Calculated properties

crystal, space group, case, theory, remark, defect formation energy [eV]
WMo3S8, "P-6m2, no. 187", "neutral point defect W_Mo (site 2 of 2), relative to the pure elements, supercell of 48 atoms", PET-OMAD-S+D3(BJ) (machine-learned potential), -, 0.17
cubic SrHfO3, "Pm-3m, no. 221", "neutral point defect O_i, relative to the pure elements, supercell of 40 atoms", r²SCAN, doubtful: it includes the strain energy of another functional's geometry, 2.09